Computed values

AlGaCs2H4 [Pmma] was studied in DD-r2SCANH with spin-orbit coupling, where its DD-r2SCANH minimum direct gap minus fundamental gap equals 0.00 eV.